harmonic transition-state theory on optB88-vdW//rev-vdW-DF2 run on AlH(CH3)2(ads) → AlH(CH3)(ads) + CH3(ads) on mixed-terminated (Al/Ru) RuAl(110) (remark: the same calculation in rev-vdW-DF2 missed its lab check on barriers; it probably has a faster way to split; the saddle is mainly another motion than the bond's breaking) finished: log10 of the forward rate constant in s⁻¹ (200 °C) = 12.0, log10 of the forward rate constant in s⁻¹ (300 °C) = 12.1, log10 of the forward rate constant in s⁻¹ (400 °C) = 12.2, log10 of the backward rate constant in s⁻¹ (300 °C, per site at unit coverages) = 9.0, log10 of the reaction probability per collision from the gas (300 °C) = 0.0
r2SCAN on HSE06 geometries run on hexagonal lanthanum(III) oxide in P-3m1, pair made of nitrogen on the oxygen site and an oxygen vacancy, charge 0, spin 1/2, on the O site with 6 La at a mean 2.73 Å and the O site with 4 La at a mean 2.39 Å, about Cs symmetry, nucleus: La with 6 O at 2.30 to 2.74 Å, 5.66 Å from the atom with the most spin (remark: the isotropic part lacks core polarization) finished: isotropic ¹³⁹La hyperfine coupling a = 121 MHz, axial ¹³⁹La hyperfine coupling b (A∥ = a + 2b) = 19.4 MHz
RPBE//r2SCAN+rVV10 run on α-AlF3(01-12) at its sixfold site, reaction Al* + 3 F* + CH3SH(g) → Al vacancy + AlF2(SCH3)(g) + HF(g) at a top Al atom (originally bonded to 6 F), 1.92 nm² cell (remark: r2SCAN+rVV10 missed its lab check on which materials etch) finished: overall reaction energy per atom removed = 3.99 eV
HSE06 run on Ge vacancy near the interface of pseudomorphic Si on Si0.75Ge0.25(001), 2.1 Å into the Si0.75Ge0.25 from interface 1, site bonded to 4 Si (remark: one site in one model) finished: net spin moment (charge state +2) = 0.00 μB, shortest distance across the vacancy, Si-Si (charge state +2) = 3.91 Å
DD-PBE0 on HSE06 geometries run on rutile germanium oxide, pair made of gallium on the germanium site and an oxygen vacancy, charge 0, spin 1/2, about Cs symmetry, nucleus: Ga with 5 O at 1.86 to 1.95 Å, part of the defect, 2.95 Å from the atom with the most spin (remark: this charge is never the stable one; the isotropic part lacks core polarization) finished: isotropic ⁶⁹Ga hyperfine coupling a = 157 MHz, axial ⁶⁹Ga hyperfine coupling b (A∥ = a + 2b) = 9.69 MHz
r2SCAN run on non-crystalline In-Zn oxide of metal composition In:Zn = 2:1, O atom (bonded to 3 In; 3.00 Å from the defect) (the lower in coupling of 2 such) at an O vacancy (charge +2; the missing O was bonded to 3 In and 1 Zn; nearest metals Zn at 2.0 Å, In at 2.4 Å, In at 2.5 Å, In at 2.6 Å and In at 3.3 Å) (remark: such values missed their lab check; a learned potential made the glass) finished: quadrupole coupling C_Q of ¹⁷O = -4.18 MHz, field-gradient asymmetry η = 0.38
transition-state theory on HSE06-D3(BJ)//r2SCAN+rVV10 run on silanol-terminated SiO2(101) in the α-cristobalite structure, αOH = 4.9 OH/nm² (single silanols only), reaction O-InEt2* + O3 → O-InEt(OOOEt)* (oxidant's insertion; following O-H* + InEt3 → O-InEt2* + C2H6; the grafted In is bonded to one O and one OH of the surface), lateral cell area of 1.63 nm² (remark: not checked against measurements; an electron probably moves on adsorption; its electronic state is in doubt; one determinant describes ozone poorly; the surface has already gained unpaired spins) finished: log10 of the rate constant of crossing the barrier in s⁻¹ (from the adsorbed state, 100 °C) = 8.6, log10 of the rate constant of crossing the barrier in s⁻¹ (from the adsorbed state, 200 °C) = 9.3, log10 of the rate constant of crossing the barrier in s⁻¹ (from the adsorbed state, 300 °C) = 9.8, log10 of the rate constant of crossing the barrier in s⁻¹ (from the adsorbed state, 400 °C) = 10.2
r2SCAN on HSE06 geometries run on polar orthorhombic hafnium dioxide in Pca2_1, pair made of lanthanum on the hafnium site and zirconium on the hafnium site, charge 0, spin 1/2, about C1 symmetry, nucleus: Hf with 7 O at 2.02 to 2.25 Å, 2.1 Å from the atom with the most spin (remark: a lower, rearranged state exists; the electron may be partly the host's own; the isotropic part lacks core polarization) finished: isotropic ¹⁷⁷Hf hyperfine coupling a = -21.5 MHz, axial ¹⁷⁷Hf hyperfine coupling b (A∥ = a + 2b) = -0.82 MHz
RPBE run on Nb in Im-3m, He migration by the interstitial mechanism, path: the lowest for long-range travel (remark: an unconfirmed saddle; the same calculation in PBEsol missed its lab check) finished: migration volume (positive if pressure raises the barrier) = 0.4 Å³, slope of the migration barrier with tensile biaxial strain in the (110) plane (minimum over orientations) = -6 meV/%, slope of the migration barrier with tensile biaxial strain in the (110) plane (maximum over orientations) = 6 meV/%, slope of the migration barrier with tensile strain under uniaxial stress along [100] (minimum over orientations) = -2 meV/%, slope of the migration barrier with tensile strain under uniaxial stress along [100] (maximum over orientations) = 1 meV/%
PW6B95-D3(BJ)//ωB97X-D3(BJ) run on the gas-phase ligand exchange SiHI2CH2CH3 + Zn(C2H5)2 → SiI2(CH2CH3)2 + ZnH(C2H5) (remark: not checked against measurements) finished: reaction enthalpy at 298 K = -41.3 kJ/mol
LAK on r2SCAN geometries run on non-crystalline Ga-Zn oxide of metal composition Ga:Zn = 1:5, O atom (bonded to 1 Ga and 2 Zn; 2.86 Å from the defect) at an O vacancy holding one H (charge +1; as H on metal; the missing O was bonded to 1 Ga and 3 Zn; nearest metals Zn at 1.7 Å, Zn at 2.1 Å, Zn at 2.2 Å, Ga at 3.0 Å and Zn at 3.4 Å) (remark: such values missed their lab check; a learned potential made the glass; the sign means little, as η is near 1) finished: quadrupole coupling C_Q of ¹⁷O = 2.65 MHz
transition-state theory with Eckart tunneling on PBE0-D3(BJ)//ωB97X-D3(BJ) run on gas-phase oxidative addition of SiH4 to Rh(CH2CHCH2)(CO)2 to form RhH(CH2CHCH2)(SiH3)(CO)2 (remark: the same calculation in ωB97M-V missed its lab check on rates; a lower saddle may exist; part of the path wasn't followed, so the barrier may be higher; may be far slower at low pressure) finished: log10 of the rate constant in cm³ molecule⁻¹ s⁻¹ (100 °C, high-pressure limit) = -14.4, log10 of the rate constant in cm³ molecule⁻¹ s⁻¹ (200 °C, high-pressure limit) = -14.2, log10 of the rate constant in cm³ molecule⁻¹ s⁻¹ (300 °C, high-pressure limit) = -14.0, log10 of the rate constant in cm³ molecule⁻¹ s⁻¹ (400 °C, high-pressure limit) = -13.9